Computed values

Calculations on cubic Pt6Hf2B (Fm-3m) with r²SCAN yield a density of 18.26 g/cm³, an energy above competing phases of 232 meV/atom, a cohesive energy of 6.68 eV/atom and a states at Fermi level of 0.94 per eV per atom.
With r²SCAN, we obtain for t-ZrO2 a density of 6.03 g/cm³, an energy above competing phases of 27 meV/atom and a cohesive energy of 7.51 eV/atom. Experimentally, it has a density of 6.1 g/cm³ (tetragonal, theoretical density). Experimentally, ZrO2 (P21/c) has a cohesive energy of 7.59 eV per atom (atomization enthalpy at 298 K, from measured heats, thermochemical cycle).